Simulation summary

crystal & case & functional & remark & gas-phase electronic energy component of the Gibbs free energy of activation at 25 °C [kJ mol⁻¹] & continuum solvation contribution to the Gibbs energy of activation at 25 °C [kJ mol⁻¹] & ΔZPE‡ at 25 °C [kJ mol⁻¹] & ΔH$_{therm}$ contribution to ΔG‡(25 °C) [kJ mol⁻¹] & −TΔS contribution to ΔG‡ at 25 °C [kJ mol⁻¹] \\
\hline
aqueous reaction Si(NH$_2$)$_3$-N(SiH$_3$)$_2$ + NH$_2$O⁻ (Si–N scission, SiN_x cluster model) & 3 additional explicit H₂O, etchant at 1 mol L⁻¹, associative reaction path & ωB97M-V/SMD//B3LYP-D4 & this method missed its lab check; ωB97M-V's Si-N barriers are far below those from measured etch rates & 15.9 & 4.9 & 14.4 & -1.9 & 57.6 \\